Calculations on ScPdCoIn (space group F-43m) with HSE06 yield a C44 of 81.16 GPa, a largest local magnetic moment (spin contribution) of 1.847 μB, a ν<sub>H</sub> of 0.274, an isotropic aggregate V<sub>P</sub> of 4.899 km s⁻¹, an aggregate shear-wave velocity V<sub>S</sub> of 2.734 km s⁻¹ and a Debye temperature Θ<sub>D</sub> from the average sound velocity of 352.9 K.
With PBEsol, we obtain for HfCoP (space group P-62m) (remark: without LO-TO splitting) an ω<sub>max</sub>(Γ) of 420 cm^-1.
Calculations on GaIn2SbTe6 (space group Pm) with r²SCAN (remark: doubtful: it includes the strain energy of another functional's geometry) yield a ΔH<sub>f</sub> of -0.3 eV per atom.
With PBEsol, we obtain for HfAlB<sub>4</sub> (space group P6/mmm) (superlattice with a 1 + 1 repeat) a c-axis resistivity scaling figure of merit (ρ<sub>0λ</sub>) of 13.22 10⁻¹⁶ Ω m².
Calculations on BiInNa2I6 (space group R3) with PBEsol yield a Debye temperature Θ<sub>D</sub> from the average sound velocity of 94.10 K.
With r²SCAN, we obtain for LaYMo<sub>2</sub>N<sub>6</sub> (space group Amm2) (biaxial ε<sub>∥</sub> = -2.25%, (010) plane) a longest Y bond length in the first coordination shell of 2.467 Å and an ε<sub>⊥</sub> (normal to the (010) plane) of 1.879 %.
With LDA, we obtain for InAlO<sub>3</sub> (space group P2<sub>1</sub>/m) a static k value of 8.
Calculations on TiVCu<sub>2</sub>Ge<sub>4</sub> (space group P4mm) with PET-OMAD-S (machine-learned potential) (remark: without LO-TO splitting) yield an ω<sub>max</sub>(Γ) of 264 cm^-1.
Calculations on Cd2MgSeTe2 (space group Imm2) with PBEsol yield a volume per atom of 32 Å³/atom.
With PBEsol, we obtain for Ti3C2Ge (space group P63/mmc) a density of states within about 0.4 eV of the Fermi energy of 0.312 states/eV per atom.
With TM, we obtain for MgRuO4 (space group Pnc2) a density of states within about 0.4 eV of the Fermi energy of 0.643 states/eV per atom.
With r²SCAN, we obtain for Ag2BeSiS4 (space group I-42m) a volume per atom of 19 Å³/atom.
With HSE06, we obtain for Ba<sub>2</sub>Co<sub>3</sub>IrAs<sub>4</sub> (space group C222) a calculated bandgap of 0.0 eV.
With HSE06, we obtain for ε-Fe (biaxial ε<sub>∥</sub> = +1.5%, (11-20) plane) a wavenumber of the lowest-lying optical phonon at the Brillouin zone centre (negative if imaginary) of 253.3 cm^-1.
With PET-OMAD-S (machine-learned potential), we obtain for Y<sub>3</sub>IrAg<sub>2</sub> (space group P-3m1) (remark: without LO-TO splitting) an ω<sub>max</sub>(Γ) of 172 cm^-1.
Calculations on wurtzite AlAs (space group P6<sub>3</sub>mc) (-3.6% axial strain along [0001] at fixed cross-section) with r²SCAN yield a strain energy E<sub>s</sub> of 15.67 meV/atom and a stress along the uniaxial loading direction (positive for tension) of -6.203 GPa.
Calculations on LiAgNb<sub>2</sub>O<sub>6</sub> (space group R3) with MACE-MPA-0+D3(BJ) (machine-learned potential) yield a Γ-point frequency of the computational cell's topmost phonon branch of 850.8 cm^-1.
With r2SCAN+D3(BJ), we obtain for Sn<sub>2</sub>PtS<sub>3</sub>Se<sub>3</sub> (space group P3m1) (under uniaxial strain of -1.2% in the [0001] direction) (remark: without LO-TO splitting) an ω<sub>max</sub>(Γ) of 337 cm^-1.
With PET-MAD-S 1.6 (machine-learned potential), we obtain for TiPdCu (space group I4mm) a B<sub>0</sub> of 144 GPa.
With PBEsol, we obtain for Ba2LaTaO6 (space group R-3) (-2% biaxial strain in the (0001) plane) (remark: without LO-TO splitting) an ω<sub>max</sub>(Γ) of 795 cm^-1.
With evGW@r2SCAN, we obtain for Sr<sub>2</sub>NCl (space group P6<sub>3</sub>/mmc) a calculated minimum direct band gap of 3.634 eV.
With rSCAN, we obtain for Sr<sub>2</sub>AuCu (space group R3m) a density of states within about 0.2 eV of the Fermi energy of 0.532 states/eV per atom.
Calculations on Nb<sub>5</sub>Zn (space group P-62m) with PBEsol yield a density of states within about 0.2 eV of the Fermi energy of 1.250 states/eV per atom.
Calculations on Ga<sub>4</sub>B<sub>3</sub>Sb<sub>7</sub> (space group R3m) with PBEsol yield a ΔH<sub>f</sub> of 0.3 eV per atom.
With HSE06, we obtain for C<sub>4</sub>Ge<sub>3</sub>Si<sub>3</sub> (space group Imm2) a density of states within about 0.2 eV of the Fermi energy of 0.083 states/eV per atom.
Calculations on CsRbMg<sub>2</sub>P<sub>2</sub> (space group P4mm) with PBEsol yield a volume per atom of 27 Å³/atom.
Calculations on wurtzite AlSb (space group P6<sub>3</sub>mc) (biaxial ε<sub>∥</sub> = +0.75%, (0001) plane) with HSE06 yield a calculated bandgap of 1.5 eV. Measurements on unstrained AlSb (cubic, F-43m) find a band gap of 1.62 eV (298 K).
With r²SCAN, we obtain for RuAl<sub>3</sub> (space group Pm-3n) a density of states within about 0.2 eV of the Fermi energy of 0.348 states/eV per atom.
With r²SCAN, we obtain for SrHg<sub>3</sub>Ga (space group I4mm) (under uniaxial strain of -0.75% in the [100] direction) a wavenumber of the lowest-lying optical phonon at the Brillouin zone centre (negative if imaginary) of 23.72 cm^-1.
With r²SCAN, we obtain for ScRh<sub>2</sub>NiB (space group P4/mmm) (biaxial ε<sub>∥</sub> = -3%, (110) plane) a volume per atom of 13 Å³/atom.
Calculations on ScAg<sub>2</sub>Al<sub>3</sub> (space group P6/mmm) with HSE06 (remark: without LO-TO splitting) yield an ω<sub>max</sub>(Γ) of 461 cm^-1.
Calculations on hexagonal diamond Si ((10-10) plane strained biaxially by +3%, remaining dimensions unchanged) with HLE17 yield a calculated minimum direct band gap of 1.591 eV. Measurements on unstrained Si (phase not stated) find a smallest direct gap of 3.4 eV (4.2 K, at the Γ point).